Calculated properties

With scalar-relativistic Hartree-Fock, we obtain for a neutral Ta atom interacting with a neutral Tl atom in vacuum (lowest-energy state found, zero impact parameter, as a function of c.m. collision energy) (remark: not checked against measurements; lacks spin-orbit coupling, which matters here) a distance of closest approach r_0 at E = 1 eV of 2.338 Å, a distance of closest approach r_0 at E = 3 eV of 2.153 Å, a distance of closest approach r_0 at E = 10 eV of 1.885 Å, a distance of closest approach r_0 at E = 30 eV of 1.600 Å and a distance of closest approach r_0 at E = 100 eV of 1.285 Å.